Calculated properties

Within r²SCAN, ordered CsHgBrI1.5Cl0.5 in #6 (-1.6% [001] uniaxial strain) is found to have a length of lattice vector a of 8.068 Å, a b of 6.801 Å, a c-axis lattice parameter of 8.598 Å, a theoretical density of 4.591 g/cm³, a nearest-neighbor distance averaged over all atoms of 2.824 Å and a shortest I–X distance (X in the first shell) of 2.743 Å.

Within r²SCAN, HfIr in #123 is found to have a theoretical density of 17.90 g/cm³, a nearest-neighbor distance averaged over all atoms of 2.833 Å, a length of lattice vector a of 3.080 Å, a c-axis lattice parameter of 3.625 Å and a mean Hf-site bond distance (CN = 12) of 2.916 Å.

Within vdW-DF-C09, Mn2O3 in #148 is found to have a magnetic moment per atom of 0.0 Bohr magnetons per atom.

Pt3Ag2Cu2 in #12 was studied in GGA-PBEsol, where its E_form equals 0.0 eV per atom.

Within SevenNet-l3i5 (machine-learned potential), RuNiCu5Al in Pmm2 (remark: without LO-TO splitting) is found to have a highest phonon wavenumber at q = 0 (without LO–TO splitting) of 320 cm^-1.

RbAgRuCl6 in #149 (fixed KAgRuCl6 cell) was studied in HSE, where its magnetic moment per atom equals 0.2 Bohr magnetons per atom.

anti-La2O3-type Mg3N2 ((11-20) plane strained biaxially by +3%, remaining dimensions unchanged) was studied in TM, where its directionally averaged hole effective mass (harmonic mean) equals 0.343 m₀, its E(ε) − E(0) equals 15.27 meV per atom and its average of the two in-plane principal stresses (tension taken as positive) equals 6.881 GPa.

Within r2SCAN+SOC, Ti4AuZn3 in #123 is found to have an E_form of -0.3 eV per atom.

ordered Sn0.5Ge0.5Te in #166 was studied in mBJ, where its calculated minimum direct band gap equals 0.184 eV.

FePt2Ga in #139 was studied in r²SCAN, where its density of electronic states g(E) within roughly 0.2 eV on either side of the Fermi level equals 0.377 states/eV per atom, its average Fermi velocity equals 5.820 10⁵ m/s, its electron spin polarization in an energy window around EF equals -43.07 % and its largest on-site spin moment equals 3.214 μB.

Within LAK, Mo3Cr5 in #123 is found to have a density of electronic states g(E) within roughly 0.2 eV on either side of the Fermi level of 0.559 states/eV per atom.

Ca5MgIr2O12 in P1 was studied in GGA-PBEsol, where its E_form equals -2.2 eV per atom.

Within CHGNet 0.3.0 (machine-learned potential), Ca3Cr2O7 in I4/mmm (remark: not the ground state) is found to have an elastic stiffness coefficient c44 of 53.19 GPa, a Poisson's ratio (Voigt–Reuss–Hill average) of 0.354, a polycrystalline longitudinal sound velocity of 6.651 km s⁻¹, a transverse sound velocity vt of the polycrystalline aggregate of 3.164 km s⁻¹ and a θD from elastic constants of 466.1 K.

SiHBr3 in #173 (at 2 GPa) was studied in TASK, where its calculated minimum direct band gap equals 6.356 eV.

Within r²SCAN, SrPdPb3 in I4mm (remark: doubtful) is found to have a density of electronic states g(E) within roughly 0.2 eV on either side of the Fermi level of 0.349 states/eV per atom.

Within GGA-PBEsol, Mg2TiO4 in #122 is found to have an electron band mass of 0.53 m₀.